Computed values

When Cs2SrV2O7 [C2/c] is calculated with DFT (r2SCAN), the hole band mass in a direction inclined at 2° to [100] is 5.9 m_0 and the effective hole mass parallel to b is 6.7 m_0.

We ran DFT (r2SCAN) on ternary skutterudite Ge3Ir2S3 [R-3] and found that its ab-plane hole mass is 0.23 m_0 and its c-axis hole mass mh,c is 0.22 m_0.

When Na2Ce2Br7 [Imm2] is calculated with r2SCAN+U, the hole effective mass along [100] is 20 m_0.

We ran r2SCAN+rVV10 on elemental sulfur (S) [P212121] and found that its effective hole mass parallel to b is 1.0 m_0, its hole effective mass along [100] is 3.8 m_0 and its c-axis hole mass mh,c is 4.0 m_0.

When Sr2WN3 [P-1] is calculated with DFT (r2SCAN), the hole band mass in a direction inclined at 29° to [100] is 2.5 m_0, the mh* at 11° from [1−11] is 7.0 m_0 and the mh* at 24° from [1−1−1] is 16 m_0.

We ran DFT (r2SCAN) on Zn2(PO4)(OH) [Pnnm] and found that its effective hole mass parallel to b is 1.8 m_0, its c-axis hole mass mh,c is 2.1 m_0 and its hole effective mass along [100] is 5.6 m_0.

We ran r2SCAN+rVV10 on C12H12NaO12Sm [C2221] and found that its c-axis hole mass mh,c is 1.1 m_0.

When BaSr4O5 [C2/m] is calculated with DFT (r2SCAN), the effective hole mass parallel to b is 2.3 m_0, the mh at 26° to the (100) plane normal is 2.6 m_0 and the valence-band hole effective mass at an angle of 26° to c is 2.8 m_0.